r²SCAN predicts that ordered Ba₀.₂₅Sr₀.₇₅AuPb [C2/m, No. 12] has a DOS near E_F (about ±0.4 eV) of 0.522 states/eV per atom.